{"compound": "ordered InCl0.6I0.4(010) surface", "space_group": "C2/m", "system": "7.2 Å film", "method": "LDA", "remark": "doubtful: the cell's symmetry or starting geometry may have kept it from a lower structure", "ionization potential [eV]": 5.27}
{"compound": "AcPtI", "system": "Br_I defect in a sheet, 12.5% Br", "method": "PBEsol", "ionization potential [eV]": 4.74}
{"compound": "ordered PbS0.2Te0.8(010) surface", "space_group": "C2/m", "system": "6.7 Å film", "method": "BEEF-vdW", "ionization potential [eV]": 4.58}
{"compound": "ordered Hf0.75Ti0.25Se2", "system": "2D form", "method": "r²SCAN", "ionization potential [eV]": 5.78}
{"compound": "In5S7(110) surface", "space_group": "C2/m", "system": "7.2 Å film", "method": "PBEsol", "ionization potential [eV]": 5.11}
{"compound": "BiSb3Se4Te2", "space_group": "Cm", "system": "2D form, 1 layer", "method": "HSE06@PBE", "ionization potential [eV]": 5.83}
{"compound": "SrYAgSe3", "space_group": "P21/m", "system": "(100) surface, 8.0 Å film", "method": "HSE06", "ionization potential [eV]": 6.01}
{"compound": "MgCd2SSe2(100) surface", "space_group": "Immm", "system": "7.8 Å film", "method": "HSEsol", "ionization potential [eV]": 5.76}
{"compound": "TlAsTe2", "space_group": "R3m", "system": "(11-20) surface, 8.3 Å film", "method": "HSE06", "ionization potential [eV]": 4.95}
{"compound": "Al6P5Sb", "space_group": "C2", "system": "(100) surface, 17.7 Å film", "method": "r²SCAN+D3(BJ)", "ionization potential [eV]": 5.50}
{"compound": "ZrBrCl", "system": "Br_Cl[0] defect in a sheet, 36-atom cell", "method": "PBEsol", "remark": "doubtful", "ionization potential [eV]": 3.97}
{"compound": "VAlO3(100) surface", "space_group": "P2_1/m", "system": "4.9 Å film", "method": "r²SCAN", "remark": "not the ground state", "ionization potential [eV]": 4.75}
{"compound": "AgCuAl2Te4(100) surface", "space_group": "I-42m", "system": "15.2 Å film", "method": "PBEsol", "ionization potential [eV]": 5.05}
{"compound": "CdAs2(001) surface", "space_group": "P4_12_12", "system": "15.5 Å film", "method": "HSE06", "ionization potential [eV]": 4.93}
{"compound": "NiTi2O5(001) surface", "space_group": "Cmcm", "system": "9.8 Å film", "method": "r²SCAN", "ionization potential [eV]": 5.12}
{"compound": "CsBeBr3(010) surface", "space_group": "Cmc2_1", "system": "7.1 Å film", "method": "HSE06", "ionization potential [eV]": 7.02}
{"compound": "Cs5F4Cl", "space_group": "C2/m", "system": "(110) surface, 8.1 Å film", "method": "HSE06", "ionization potential [eV]": 6.20}
{"compound": "Cs2RuCl6(110) surface", "space_group": "Fm-3m", "system": "14.3 Å film", "method": "HISS", "ionization potential [eV]": 7.77}
{"compound": "MgPSe3", "space_group": "R-3", "system": "2D form, 3 layers", "method": "MVS", "ionization potential [eV]": 6.52}
{"compound": "ordered GaP0.6As0.4(100) surface", "space_group": "C2", "system": "13.1 Å film", "method": "r²SCAN", "ionization potential [eV]": 5.01}
{"compound": "Ba2MgF6", "space_group": "I4/mmm", "system": "(100) surface, 8.0 Å film", "method": "HSE12s+SOC", "ionization potential [eV]": 9.25}
{"compound": "BaTeO4(001) surface", "space_group": "P2_1/c", "system": "6.8 Å film", "method": "PBEsol+D3(BJ)", "ionization potential [eV]": 5.18}
{"compound": "PbO2(001) surface", "space_group": "Pnnm", "system": "8.5 Å film", "method": "PBEsol", "ionization potential [eV]": 6.53}
{"compound": "anti-CdCl2-type Cs2O(11-20) surface", "system": "12.4 Å film", "method": "r²SCAN", "ionization potential [eV]": 2.07}